First-principles data

palladium diselenide in P6₃/mmc, P = 3 GPa by AM05 (remark: doubtful: it includes the strain energy of another functional's geometry) → enthalpy difference with respect to the octahedral 1T structure 265.6 meV per atom
titanium(IV) selenide in Pa-3, P = 2 GPa by DFT (r2SCAN) (remark: doubtful: it includes the strain energy of another functional's geometry) → enthalpy difference with respect to the octahedral 1T structure 287.0 meV per atom